DFT results

Co2Ge [Pnma, no. 62], (100) surface, 9.9 Å film
functional: HISS
density of states within about 0.2 eV of the Fermi level: 0.154 states/eV per atom
spin polarisation near the Fermi level: 49.42 %
largest spin moment on one atom: 1.907 μB

YNi2In [P63/mmc, no. 194], neutral Ni vacancy (VNi), 32-atom cell, from the pure elements
functional: MACE-MPA-0 (machine-learned potential)
formation energy: 0.59 eV